DFT results

* BiRhBr6, neutral Bi vacancy in a sheet, 32-atom cell: vdW-DF2 electron affinity χ 6.72 eV
* Rb$_{2}$MgFeH$_{6}$ (P$\bar{3}$m1, No. 164), (11$\bar{2}$0) surface plane, 11.9 Å thin film: LDA electron affinity χ 2.05 eV
* cristobalite-type germanium dioxide (P4$_{1}$2$_{1}$2, No. 92), (100) surface plane, 10.0 Å thin film: PBEsol+D3(BJ) electron affinity χ 4.74 eV
* LaPTe, (010) film, about 8 Å thick (on the ordered crystal's own axes): PBEsol electron affinity χ 4.17 eV